| compound | symmetry | method | remark | result |
|---|---|---|---|---|
| KNa2H3F6 | C2/m | HLE17 | doubtful | hole effective mass (harmonic mean over directions) 6.179 m0 |
| InZr2 | P63/mmc | r²SCAN+D3(BJ) | - | out-of-plane (c-axis) ρλ product 6.949 10⁻¹⁶ Ω m² |
| Hf2Te6Ti | P-3m1 | rVV10 | - | min. optical phonon freq. at Γ (imag. as negative) 18.89 cm^-1 |
| GeOSc3 | Pm-3m | vdW-DF3-opt2 | - | Poisson's ratio (Hill) 0.344; longitudinal wave speed cL in a polycrystal 5.996 km/s; polycrystalline transverse sound velocity 2.925 km/s; elastic Debye temperature θD 388.5 K |